First-principles data

Formula	Space group	System	Functional	Remark	Result
Ga₃RuAl₂	R3̄m	-	PBEsol+DMFT	-	largest long-lived d-shell local moment in the paramagnetic state 0.097 μB; max. d-shell μ_inst 1.413 μB; mass enhancement m*/m 1.062
SnInTe	R3̄m	-	rVV10	without LO-TO splitting	top zone-centre optical mode 189 1/cm
B1 zirconium carbide	-	-	r2SCAN	-	electronic DOS in a window of about ±0.2 eV centered on the Fermi energy 0.132 states/eV per atom
ZrIrCuIn	F-43m	-	PET-MAD-S 1.6 (machine-learned potential)	-	incompressibility 144 GPa
ordered Ba₀.₂₅Sr₀.₂₅Ca₀.₅O	P4/mmm	-	rigid-ion Morse (force field)	doubtful: the cell and its end members may not have kept one structure	enthalpy of mixing ΔH_mix from the Pm3̄m end members BaSr₃O₄ and BaCa₃O₄ 20.75 meV per atom
Ni2CuTi	I4/mmm	-	PBEsol	-	electronic DOS in a window of about ±0.2 eV centered on the Fermi energy 0.446 states/eV per atom; avg. Fermi velocity v_F 3.926 10⁵ m/s; direction-averaged Drude plasma frequency 4.277 eV; ħω_p,ab 3.951 eV; c-axis unscreened plasma energy 4.863 eV; ⟨ρλ⟩ (orientational average) 12.11 10⁻¹⁶ Ω m²
3R-tungsten disulfide	-	under uniaxial strain of -1.6% in the [11̄00] direction	rVV10	-	energy relative to the unstrained structure 3.223 meV per atom; uniaxial stress (tension positive) -3.506 GPa
Ti3NbAl2N2	P3m1	-	r2SCAN	-	calculated band gap 0.00 eV
ordered In₀.₂₅Al₀.₇₅Sb	P3m1	+3% biaxial strain parallel to (112̄0), zero out-of-plane strain	PET-OMat-S (machine-learned potential)	-	lowest Γ-point phonon frequency excluding acoustic modes (imaginary reported as negative) 34.54 1/cm
Ga₂GeSe	I4̄2d	-	PBEsol	-	incompressibility 57 GPa
ScBiS₃	P2₁/m	-	HSE06	-	calculated smallest direct gap 2.368 eV; harmonic average of the effective mass of holes over crystal directions 0.546 m_0
Al₃Zn₂Mg	Cmmm	fixed MgZn₂Ga₃ cell	r2SCAN	-	lowest Γ-point phonon frequency excluding acoustic modes (imaginary reported as negative) 96.33 1/cm